Simulation summary

At the r2SCAN level, AlGaCo3FeTiSc(11-20) (R3m) shows a work function of 4.32 eV.

At the r2SCAN level, Fe4WSiB2(101) (I4/mcm) shows a work function of 4.55 eV.